DFT results

## Nb6Pt3Cu2Ni (C2/m, monoclinic)
DFT (PBEsol) results
DOS near E_F (about ±0.4 eV): 0.692 states/eV per atom
G_VRH: 86.05 GPa
polycrystalline Young's modulus (Hill): 228.6 GPa
frequency of the highest optical mode at Γ in the computed cell: 264.1 cm^-1
ΔE_mix vs. P4/mmm Nb2PtNi and P4/mmm Nb2PtCu: -2.384 meV atom⁻¹
Poisson's ratio (Voigt–Reuss–Hill average): 0.328

## Y2ScPt6Pd3 (C2/m, monoclinic)
DFT-LDA results
DOS near E_F (about ±0.4 eV): 0.698 states/eV per atom

## SrCaNi2C2 (Fmmm, orthorhombic)
revTPSS results
DOS near E_F (about ±0.4 eV): 0.445 states/eV per atom

## TaIr2 (P2/m, monoclinic)
DFT-LDA results
DOS near E_F (about ±0.4 eV): 0.508 states/eV per atom

## Nb6Mo2WPt3 (Immm, orthorhombic)
SG4 results
remark: doubtful: the cells may differ in a second way, such as a distortion that only some of them made, so their differences needn't come from the stated change
DOS near E_F (about ±0.4 eV): 1.018 states/eV per atom

## Y2SiS (C2/m, monoclinic)
hybrid DFT (HSE06) results
DOS near E_F (about ±0.4 eV): 0.161 states/eV per atom
frequency of the highest optical mode at Γ in the computed cell: 310.6 cm^-1

## Rb2KPdCl4F2 (C2/m, monoclinic)
DFT-LDA results
DOS near E_F (about ±0.4 eV): 0.319 states/eV per atom

## La6GaFeO2 (Fm-3m, cubic)
PBEsol+SOC results
remark: not the ground state
DOS near E_F (about ±0.4 eV): 1.046 states/eV per atom
largest single-site spin moment (m_max): 2.974 μ_B
maximum absolute m_orb over all atomic sites: 0.124 μ_B

## ZrTiSe2S2 (P2/m, monoclinic)
LDA (VWN) results
DOS near E_F (about ±0.4 eV): 0.241 states/eV per atom

## ZrCuGaSn (P-1, triclinic)
MS-PBEl results
DOS near E_F (about ±0.4 eV): 0.353 states/eV per atom

## W8SiGe3 (P422, tetragonal)
hybrid DFT (HSE06) results
DOS near E_F (about ±0.4 eV): 0.520 states/eV per atom
G_VRH: 94.53 GPa
polycrystalline Young's modulus (Hill): 255.2 GPa
C11: 385.0 GPa
C12: 276.5 GPa
C13: 204.7 GPa

## Ag2TiInO4 (C2/m, monoclinic)
PBEsol+SOC results
remark: not the ground state
DOS near E_F (about ±0.4 eV): 0.406 states/eV per atom
largest single-site spin moment (m_max): 0.471 μ_B
maximum absolute m_orb over all atomic sites: 0.023 μ_B

## Ba2Mg2CuAg (Imma, orthorhombic)
DFT (PBEsol) results
DOS near E_F (about ±0.4 eV): 0.755 states/eV per atom
G_VRH: 9.35 GPa
polycrystalline Young's modulus (Hill): 24.54 GPa
frequency of the highest optical mode at Γ in the computed cell: 235.8 cm^-1
ΔE_mix vs. P4/nmm BaMgCu and P4/nmm BaMgAg: 4.569 meV atom⁻¹
Poisson's ratio (Voigt–Reuss–Hill average): 0.313

## Y5ScSe3S3 (Cm, monoclinic)
DFT (r2SCAN) results
DOS near E_F (about ±0.4 eV): 0.248 states/eV per atom
frequency of the highest optical mode at Γ in the computed cell: 329.2 cm^-1
ΔE_mix vs. R3m Sc2SeS and R3m Y2SeS: 18.39 meV atom⁻¹

## Ti2NiPd5 (I4/mmm, tetragonal)
DFT-LDA results
DOS near E_F (about ±0.4 eV): 0.914 states/eV per atom

## Ta5Zr (P2/m, monoclinic)
DFT (r2SCAN) results
DOS near E_F (about ±0.4 eV): 1.347 states/eV per atom
frequency of the highest optical mode at Γ in the computed cell: 176.8 cm^-1